Relaxed structures from a DFT study of an NbOI2-type monolayer of HfOF2

They can include metastable forms, forms that only their symmetry keeps from distorting, and reference structures, such as a clean host or a free molecule. Many lattices were held, and may come from another functional.

A free-standing sheet (4 F, 2 Hf and 2 O atoms), relaxed in r2SCAN+rVV10:
8
Lattice="3.9302 0 0 0 6.6236 0 0 0 17" pbc="T T F"
F 0.049 0 7.219
F 0.049 3.312 7.219
Hf 0.049 1.656 8.5
O 2.014 1.656 8.5
Hf 0.049 4.968 8.5
O 2.014 4.968 8.5
F 0.049 0 9.781
F 0.049 3.312 9.781

A free-standing sheet (4 F, 2 Hf and 2 O atoms), relaxed in r2SCAN+rVV10 with the lattice free:
8
Lattice="3.9302 0 0 0 6.6236 0 0 0 17" pbc="T T F"
F 0.049 0 7.219
F 0.049 3.312 7.219
Hf 0.049 1.656 8.5
O 2.014 1.656 8.5
Hf 0.049 4.968 8.5
O 2.014 4.968 8.5
F 0.049 0 9.781
F 0.049 3.312 9.781

A free-standing sheet (4 F, 2 Hf and 2 O atoms), relaxed in r2SCAN:
8
Lattice="3.9332 0 0 0 6.6416 0 0 0 17" pbc="T T F"
F 0.049 0.294 7.305
F 0.049 3.027 7.305
O 2.016 4.981 7.802
Hf 0.049 4.981 8.166
Hf 0.049 1.66 8.843
O 2.016 1.66 9.208
F 0.049 3.615 9.705
F 0.049 6.347 9.705

A free-standing sheet (4 F, 2 Hf and 2 O atoms), relaxed in r2SCAN:
8
Lattice="3.9332 0 0 0 6.6416 0 0 0 17" pbc="T T F"
F 0.049 0 7.221
F 0.049 3.321 7.221
Hf 0.049 1.66 8.5
O 2.016 1.66 8.5
Hf 0.049 4.981 8.5
O 2.016 4.981 8.5
F 0.049 0 9.779
F 0.049 3.321 9.779

A free-standing sheet (4 F, 2 Hf and 2 O atoms), relaxed in r2SCAN with the lattice free:
8
Lattice="3.9333 0 0 0 6.6415 0 0 0 17" pbc="T T F"
F 0.049 0 7.221
F 0.049 3.321 7.221
Hf 0.049 1.66 8.5
O 2.016 1.66 8.5
Hf 0.049 4.981 8.5
O 2.016 4.981 8.5
F 0.049 0 9.779
F 0.049 3.321 9.779

A free-standing sheet (4 F, 2 Hf and 2 O atoms), relaxed in PBEsol:
8
Lattice="3.9366 0 0 0 6.6212 0 0 0 17" pbc="T T F"
F 0.049 0.297 7.302
F 0.049 3.014 7.302
O 2.017 4.966 7.794
Hf 0.049 4.966 8.166
Hf 0.049 1.655 8.844
O 2.017 1.655 9.216
F 0.049 3.607 9.708
F 0.049 6.325 9.708

A free-standing sheet (4 F, 2 Hf and 2 O atoms), relaxed in PBEsol:
8
Lattice="3.9366 0 0 0 6.6212 0 0 0 17" pbc="T T F"
F 0.049 0 7.217
F 0.049 3.311 7.217
Hf 0.049 1.655 8.5
O 2.017 1.655 8.5
Hf 0.049 4.966 8.5
O 2.018 4.966 8.5
F 0.049 0 9.783
F 0.049 3.311 9.783

A free-standing sheet (4 F, 2 Hf and 2 O atoms), relaxed in PBEsol with the lattice free:
8
Lattice="3.9366 0 0 0 6.6211 0 0 0 17" pbc="T T F"
F 0.049 0 7.217
F 0.049 3.311 7.217
Hf 0.049 1.655 8.5
O 2.018 1.655 8.5
Hf 0.049 4.966 8.5
O 2.017 4.966 8.5
F 0.049 0 9.783
F 0.049 3.311 9.783

A free-standing sheet (4 F, 2 Hf and 2 O atoms), relaxed in LDA:
8
Lattice="3.9194 0 0 0 6.5592 0 0 0 17" pbc="T T F"
F 0.049 0.299 7.317
F 0.049 2.98 7.317
O 2.008 4.919 7.782
Hf 0.049 4.919 8.154
Hf 0.049 1.64 8.855
O 2.009 1.64 9.228
F 0.049 3.579 9.692
F 0.049 6.26 9.693

A free-standing sheet (4 F, 2 Hf and 2 O atoms), relaxed in LDA:
8
Lattice="3.9194 0 0 0 6.5592 0 0 0 17" pbc="T T F"
F 0.049 0 7.229
F 0.049 3.28 7.229
Hf 0.049 1.64 8.5
O 2.009 1.64 8.5
Hf 0.049 4.919 8.5
O 2.009 4.919 8.5
F 0.049 0 9.771
F 0.049 3.28 9.771

A free-standing sheet (4 F, 2 Hf and 2 O atoms), relaxed in LDA with the lattice free:
8
Lattice="3.9193 0 0 0 6.5592 0 0 0 17" pbc="T T F"
F 0.049 0 7.229
F 0.049 3.28 7.229
Hf 0.049 1.64 8.5
O 2.009 1.64 8.5
Hf 0.049 4.919 8.5
O 2.009 4.919 8.5
F 0.049 0 9.771
F 0.049 3.28 9.771

A free-standing sheet (4 F, 2 Hf and 2 O atoms), loosely relaxed in r2SCAN+rVV10:
8
Lattice="3.9302 0 0 0 6.6236 0 0 0 17" pbc="T T F"
F 0.135 0.337 7.3
F 0.135 3.057 7.301
O 2.101 5.009 7.791
Hf 0.135 5.009 8.158
Hf 0.134 1.697 8.843
O 2.1 1.697 9.209
F 0.135 3.649 9.699
F 0.136 6.368 9.7

A free-standing sheet (8 F, 4 Hf and 4 O atoms), loosely relaxed in r2SCAN+rVV10:
16
Lattice="3.9302 0 0 0 13.2472 0 0 0 17" pbc="T T F"
F 0.058 3.303 6.715
F 0.057 7.075 7.344
F 0.057 12.775 7.343
O 2.023 1.515 7.63
O 2.023 5.088 7.631
F 0.057 9.925 7.827
Hf 0.057 1.595 7.941
Hf 0.057 5.009 7.942
Hf 0.057 8.219 9.059
Hf 0.057 11.633 9.058
F 0.057 3.301 9.174
O 2.023 8.139 9.37
O 2.023 11.712 9.369
F 0.058 0.452 9.656
F 0.057 6.152 9.657
F 0.057 9.926 10.284
